Simulation summary

Au2Sc3F15 (space group Cmmm) by r2SCAN+rVV10 => shear elastic modulus 21 GPa, Young's modulus 54 GPa
tetragonal ReWV6 (space group P4/mmm) by DFT (r2SCAN) => shear elastic modulus 47.5 GPa, Young's modulus 134 GPa